Computed values

NH3* → NH2* + H* on Mo(321) already carrying 7.2 × 10¹⁴ Cl adatoms/cm², simulation cell of 1.11 nm² in the surface plane / RPBE//rev-vdW-DF2 (remark: any barrier to entering the layer is left out) / transition-state energy referenced to the vapor-phase reactant: 0.58 eV